orthorhombic YSc$_{2}$Au$_{6}$ (Immm) (gap: HSE06, wavelength: 273, period: 110, width: 33, height: 165) was studied in r²SCAN, with independent particles, where its index of refraction of the film at 273 nm equals 2.52 and its film k at 273 nm equals 2.09.